With hybrid DFT (HSE06), we obtain for Ni on Hf's site in monoclinic HfO2 (space group P21/c) (net spin 1 μB at charge +1 and 2 μB at charge 0) (remark: the same atoms are lower as another defect; the spin is unsure; such energies were too low in their lab check) a vertical emission energy for radiative electron capture at charge state +1 of 3.90 eV.